crystal & space group & case & functional & result \\
\hline
Fe₃SSe₂ & P3̄m1, #164 & - & DFT-LDA & net magnetic moment 0.93 μB/atom \\
ordered Zr₀.₂₅Ti₀.₇₅O₂ & P2/m, #10 & - & DFT (PBEsol) & lowest optical phonon at the zone centre (negative if imaginary) -119.0 cm⁻¹; mean electronic relative permittivity 7.165; long-wavelength refractive index (mean over directions) 2.677 \\
tetragonal BaTiO₃ & P4mm, #99 & +0.5% biaxial strain in the (100) plane & DFT (PBEsol) & energy relative to the unstrained cell 0.461 meV/atom; mean in-plane stress, positive in tension 1.177 GPa \\
In2AlSb3 & P-3m1 & - & DFT (PBEsol) & volume 26.0 Å³/atom \\